the reaction MoO2I2* → MoOI2* + O* on Mo(110)
functional: optB88-vdW//rev-vdW-DF2
remark: this method puts whole depositions too far uphill
reaction energy E_rxn, non-interacting separate adsorbates: -0.32 eV

bare W(110), reaction HfCpCl3 → Hf(C5H5)Cl2* + Cl* (HfCpCl3 = trichloro(cyclopentadienyl)hafnium) at a full inhibitor layer of aniline (bound by aniline → C6H6N* + ½ H2; 2.0 per nm²), 1.48 nm² cell
functional: r2SCAN+rVV10
remark: not checked against measurements; from a constrained structure, not a true saddle
transition-state energy relative to the separated reactants: -1.18 eV

gas-phase dissociative electron attachment e⁻ + PCl2(NHtBu) → PCl(NHtBu)⁻ + Cl
functional: ωB97M-V//ωB97X-D3(BJ)
remark: not checked against measurements
thermodynamic threshold (T = 0 K): 2.25 eV

wurtzite AlN with Lu on 41.7% of the cation sites, stress-free, one quasi-random Al28Lu20N48 cell, single domain
functional: HSE06
remark: not checked against measurements
e33: 2.30 C m⁻²
e31: -0.72 C m⁻²
e15: -0.28 C m⁻²
clamped-film piezoelectric coefficient e31,f: -2.23 C m⁻²

aqueous [TaOF4(OH)]²⁻, octahedral, singlet
functional: ωB97M-V/SMD//B3LYP-D4 with 12 explicit outer waters
total IAO charge of the explicit outer hydration shell: -0.43 e

interstitial H at the coincidence interface of Al-terminated θ-CuAl2(001) with Ti(0001), one impurity atom per 1.08 nm², near-coincidence match of 3:15 surface cells, in-plane rotation 15°, misfit accommodated by straining the titanium 0.1% and -3.6%
functional: RPBE
remark: the same calculation in r2SCAN missed its lab check; an idealized interface, with no sites tried inside the Ti; the partner has distorted; the interface was relaxed in a higher electronic state; the conductor would break within itself first
effect of solute on work of separation, per solute atom, Rice-Wang (positive = cohesion-enhancing, negative = embrittling), Ti-side fracture surface carrying the solute: -0.59 eV

[Ge(C₂H₄NO₂)₂(OH)₂] in aqueous solution, octahedral, singlet, ligand bound by 2 amine N and 2 carboxyl O; ligand, in any protonation state: glycinate
functional: B3LYP-D4/C-PCM with 12 explicit outer waters
average Ge–O(carboxyl) bond length: 1.971 Å
avg. d(Ge–N_amine): 2.021 Å
average Ge–O(hydroxide) bond length: 1.843 Å
hydrogen-bond number NHB (donor: solute, acceptor: outer waters): 5
number of H-bonds accepted by the solute from the outer waters: 6

clean Si(001)-2×1, strained by −1.5% in its plane, neutral C atom on Si's site, cell area 2.29 nm²
functional: RPBE//r2SCAN+rVV10
remark: r2SCAN+rVV10 missed its lab check
segregation energy from the ninth atomic layer to the sixth atomic layer (negative if favourable): -0.07 eV

gas-phase ion-pair formation e⁻ + SiHMe(OEt)2 → SiHMe(OEt)⁺ + OEt⁻ + e⁻
functional: r2SCAN-D4//ωB97X-D3(BJ)
remark: not checked against measurements
thermodynamic threshold (T = 0 K): 9.69 eV

gas-phase reaction TaF4(NHtBu) → TaF4 + NHtBu
functional: a collision-limit estimate on ωB97M-V//PBE0-D3(BJ)
remark: not checked against measurements
log₁₀ of the upper-bound high-pressure-limit rate coefficient in s⁻¹ at 200 °C: -22.2
log₁₀ of the upper-bound high-pressure-limit rate coefficient in s⁻¹ at 300 °C: -14.8
log₁₀ of the upper-bound high-pressure-limit rate coefficient in s⁻¹ at 400 °C: -9.6

polar orthorhombic (Pca21) HfO₂ with Ca on 6.25% of the cation sites and compensating vacancies on 3.12% of the O sites, (111) thin film under +2% epitaxial strain, equal biaxial, one Hf₃₀Ca₂O₆₂ SQS supercell, single-domain, Cartesian 1 along the longest lattice vector of the polar cell, 3 along +P with fluorite as the zero of polarization
functional: r2SCAN+rVV10
remark: not checked against measurements
effective piezoelectric coefficient d33,f of a clamped film along the film normal: 2.31 pm/V

adsorbate-free Ru (0001) facet, Si atom (in C2H6Si; bonded to 2 C, and to 3 Ru of the surface) of the adsorbed product of the step SiMe3* → SiMe2* + Me* (earlier: SiMe3(NMe2) dissociates at its bond to NMe2), coverage 0.99 × 10¹⁴ cm⁻²
functional: r2SCAN on r2SCAN+rVV10 geometries
remark: the product may have lower forms
ground-state Bader charge of Si: 1.69 e
atoms-in-molecules (AIM) charge on Si with the core vacancy present and its charge counted: 0.66 e
ΔN_Bader of the adsorbate (core-hole state minus ground state, overestimates charge transfer): 1.47

isolated neutral K–Tc atom pair, lowest state found, head-on (180° c.m. scattering), c.m. energies
functional: scalar-relativistic PBE0
remark: not checked against measurements
distance of closest approach r0 at E = 1 eV: 2.151 Å
distance of closest approach r0 at E = 3 eV: 1.868 Å
distance of closest approach r0 at E = 10 eV: 1.582 Å
distance of closest approach r0 at E = 30 eV: 1.327 Å
distance of closest approach r0 at E = 100 eV: 1.038 Å
distance of closest approach r0 at E = 300 eV: 0.805 Å

gas-phase reaction Mn(CO)4 → Mn(CO)3 + CO
functional: PBE0-D3(BJ)
remark: this method missed its lab check; the functionals disagree widely; a ground state's spin is unsure
ΔH_diss(298 K) of the bond: 128.5 kJ mol⁻¹
ΔS(298 K, 1 bar) for the reaction: 177 J/(mol K)

a regular In-O bond near the interface of amorphous Al2O3 on bixbyite In2O3(001), 0.6 Å into the bixbyite In2O3 from interface 2, total charge 0, reaction: In-O + H2O → In-OH + H-O
functional: HSE06
remark: one path at one site in one model; the reactants have a lower arrangement; not checked against measurements
EIS − E(site⁰) − E(H₂O, gas): 0.69 eV

hydroxylated m-ZrO₂(-111), bridging OH coverage 4.5 nm⁻², reaction O-H* + MoO2Cl2 → O-MoO2Cl* + HCl at a full inhibitor layer of butylphosphonic acid (bound by BuPO3H2 + OH* → PC4H10O3* + H2O; 4.5 per nm²), less one molecule per cell,, surface cell area 1.33 nm²
functional: optB88-vdW//r2SCAN+rVV10
remark: not checked against measurements; the reference layer relaxed to a lower form
energy of the separated products relative to the separated reactants: 0.43 eV